a single Rh adatom on Si(100)-(2×1), with one H on each dimer atom, including any reaction with the surface | HSE06+D3(BJ)//r2SCAN+rVV10 (remark: the same calculation in r2SCAN+rVV10 missed its lab check; an atom lies within the surface; it reacts with the surface, and a lower structure may well be missing) | atomic binding energy to the surface, referenced to the atom in vacuum (positive if bound): 4.42 eV